Computed values

GaRu (Pnma), cell parameters taken from AuGa
functional: PBEsol
density of states within about 0.2 eV of the Fermi level: 1.349 states/eV per atom

Sn2STe (P4/nmm), under 3 GPa pressure
functional: PBEsol
remark: doubtful
density of states within about 0.2 eV of the Fermi level: 0.100 states/eV per atom

GaPt2La2As (Imm2)
functional: LDA
density of states within about 0.2 eV of the Fermi level: 0.487 states/eV per atom

InAg (P-6m2), (11-20) in-plane biaxial strain of +2%, no out-of-plane cell relaxation
functional: r²SCAN+rVV10
density of states within about 0.2 eV of the Fermi level: 0.274 states/eV per atom
mean Fermi velocity: 11.80 10⁵ m/s

titanium disulphide (TiS2) (P63/mmc)
functional: PBE+D3(BJ)
remark: doubtful
density of states within about 0.2 eV of the Fermi level: 0.281 states/eV per atom

CrTaN2 (P4/mmm), (001) biaxial strain, ε = +4.5%
functional: optB86b-vdW
density of states within about 0.2 eV of the Fermi level: 0.451 states/eV per atom
mean Fermi velocity: 6.156 10⁵ m/s
spin polarisation near the Fermi level: 10.76 %
largest spin moment on one atom: 2.767 μB
energy relative to the unstrained cell: 67.77 meV/atom
mean in-plane stress, positive in tension: 21.44 GPa

Fe2Mn (P-3m1), (0001) in-plane biaxial strain of +1.5%, no out-of-plane cell relaxation
functional: WC
density of states within about 0.2 eV of the Fermi level: 1.286 states/eV per atom
mean Fermi velocity: 2.663 10⁵ m/s
spin polarisation near the Fermi level: 52.82 %
largest spin moment on one atom: 2.125 μB

TiZrN2 (P-6m2), (0001) biaxial strain, ε = -1.5%
functional: PBEsol
density of states within about 0.2 eV of the Fermi level: 0.292 states/eV per atom
energy relative to the unstrained cell: 9.486 meV/atom
mean in-plane stress, positive in tension: -9.338 GPa